Simulation summary

rhombohedral TlOBr in R-3m, #166 / r2SCAN+rVV10 / calculated VBM–CBM gap: 0.66 eV
monoclinic SrBi2Al2O7 in C2/m, #12 / r2SCAN / net magnetization: 0.00 μB per atom
hexagonal Pt3In2Al in P6/mmm, #191 / r2SCAN / formation energy: -0.64 eV/atom
orthorhombic Na2Tl in Cmcm, #63 / r2SCAN / formation energy: -0.13 eV/atom
monoclinic Li3CoF5 in P21, #4 / derived from harmonic phonons (r2SCAN+U, with PBEsol+U's Born charges) / harmonic volumetric phonon heat capacity ρc_v at 298 K calculated with r²SCAN+U: 3.70 MJ/(m³·K)
trigonal rubidium oxide in P-3m1, #164 / r2SCAN, averaged at 300 K / direction-averaged hole mass: 7.05 mₑ
trigonal RhCuH3 in P3m1, #156 / r2SCAN / cell volume per atom: 7.1 Å3/atom
PdPt4Cd4 in I4/mmm / r2SCAN / net magnetization: 0.00 μB per atom
orthorhombic Rb2PdPt2Se4 in Fmmm, #69, temperature: 300 / Boltzmann equation in PET-MAD, on a structure that the potential relaxed and DFT didn't / relative weight of the Wigner coherence term in κ_lat at 300 K (BTE with an ML interatomic potential): 9 % / four-phonon scattering fraction for heat-carrying phonons at 300 K (BTE, MLIP): 17 % / cutoff MFP giving half of the total lattice thermal conductivity at 300 K by the BTE with a machine-learned force field: 7.4 nm
CdZnP2S6 in C2 / r2SCAN+rVV10 / cell volume per atom: 20.8 Å3/atom
triclinic AgHCO3 in P-1, #2 / r2SCAN+D4 / electron effective mass for density of states calculations: 1.34 mₑ / minimum energy separation to the next conduction band for states near the CBM: 2.43 eV / lightest principal electron mass: 0.71 mₑ / electron effective mass in the heaviest direction: 2.31 mₑ / splitting between the lowest and next conduction bands at the conduction band minimum: 2.66 eV / density of states effective mass of holes mdh: 3.69 mₑ
triclinic SrS5O16 in P1, #1 / r2SCAN / ion-clamped dielectric constant: 2.35